Simulation summary

At the r2SCAN+SOC level, a tungsten-for-arsenic substitution in Cu3AsS4 (P-43m, no. 215) (1 out of 4) shows a substitution energy of -1.22 eV. According to r2SCAN-L, a platinum-for-nickel substitution in trinickel nitride (Ni3N) (P6322, no. 182) (1 out of 18) (remark: doubtful: it includes the strain energy of another functional's geometry) has a substitution energy of 0.93 eV. According to r²SCAN, a germanium-for-silicon substitution in La3FeAl3Si2 (P31m, no. 157) (1 out of 6) has a substitution energy of -0.38 eV. According to HSE06, a titanium-for-scandium substitution in ordered Sc0.4In0.4Ga0.2N (Immm, no. 71) (1 out of 6) (remark: doubtful: it includes the strain energy of another functional's geometry) has a substitution energy of 1.20 eV. At the LDA level, Ta substituting for Pt in B20 PtAl (P213) (1 in 32) (remark: doubtful: it includes the strain energy of another functional's geometry) shows a substitution energy of 3.43 eV. At the r2SCAN+D3(BJ) level, Ge substituting for O (3-fold site) in monoclinic ZrO2 (P21/c) (1 in 16) shows a substitution energy of 9.92 eV. At the HSE06 level, a lead-for-arsenic substitution in ScPd4As2 (P42/mnm, no. 136) (1 out of 8) shows a substitution energy of 1.11 eV. At the r2SCAN+D3(BJ) level, a chlorine-for-oxygen substitution (site 3 of 3) in GeS2O8 (C2/m, no. 12) (1 out of 24) shows a substitution energy of 2.81 eV. At the HSE06 level, Cu substituting for Nb in Nb3Ir (Pm-3n) (1 in 24) (remark: doubtful: it includes the strain energy of another functional's geometry) shows a substitution energy of 1.64 eV. At the r²SCAN level, a zinc-for-indium substitution in La4InTe3 (I4/mmm, no. 139) (1 out of 4) shows a substitution energy of 0.95 eV. According to HSE06, As substituting for Sn in GeSi2C2Sn (P63mc) (1 in 8) has a substitution energy of 1.48 eV. At the vdW-DF-cx level, a germanium-for-aluminum substitution (next to 2 P and 2 Sb) in Ga4Al2P3Sb3 (Cm, no. 8) (1 out of 6) (remark: doubtful: it includes the strain energy of another functional's geometry) shows a substitution energy of 1.38 eV. According to PBEsol, a silicon-for-titanium substitution in rock-salt titanium mononitride (1 out of 27) has a substitution energy of 3.32 eV. According to r²SCAN, a gallium-for-aluminum substitution in ScNiAl (P31m, no. 157) (1 out of 9) (remark: doubtful: the cell's symmetry or starting geometry may have kept it from a lower structure) has a substitution energy of -0.10 eV. According to MACE-MPA-0 (machine-learned potential), S substituting for Se (2-fold site) in Ga5P3Se3 (Pm) (1 in 9) has a substitution energy of -0.02 eV. According to PBEsol, a nitrogen-for-carbon substitution in Zr4RuAlC2 (P-6m2, no. 187) (1 out of 8) has a substitution energy of -2.18 eV. According to MS-PBEl, an aluminum-for-tin substitution in PbSnS2 (R-3m, no. 166) (1 out of 7) (remark: doubtful: it includes the strain energy of another functional's geometry) has a substitution energy of -0.41 eV. According to MACE-MPA-0 (machine-learned potential), a tin-for-antimony substitution in In7As5Sb2 (C2/m, no. 12) (1 out of 4) has a substitution energy of 0.11 eV. At the PET-OMat-S (machine-learned potential) level, a manganese-for-molybdenum substitution in TiTaMoRh (F-43m, no. 216) (1 out of 8) shows a substitution energy of 0.12 eV. At the HSE06 level, a cadmium-for-gold substitution (14-fold site) in LaScAu4In2 (R-3m, no. 166) (1 out of 16) shows a substitution energy of 0.57 eV. According to rMS-RPBEl, an indium-for-tin substitution (next to 3 Ge and 1 Sn) in Sn3Ge5Si4 (Cm, no. 8) (1 out of 9) (remark: doubtful: it includes the strain energy of another functional's geometry) has a substitution energy of 0.41 eV. According to PBEsol, a phosphorus-for-tellurium substitution (site 1 of 3) in MgCd5Te6 (P-4m2, no. 115) (1 out of 12) has a substitution energy of 1.58 eV. At the r²SCAN level, a strontium-for-barium substitution in BaZn2GeSi (I4mm, no. 107) (1 out of 5) shows a substitution energy of 0.09 eV. According to optPBE-vdW, a cobalt-for-nickel substitution in UNi4Zn (F-43m, no. 216) (1 out of 16) has a substitution energy of 0.18 eV.